compound & method & remark & shortest distance between two iron atoms [Å] \\
\hline
Σ13 coincidence site lattice (510)[001] symmetric tilt boundary in body-centred cubic Fe & r2SCAN & r2SCAN probably overstates its magnetism & 2.35 \\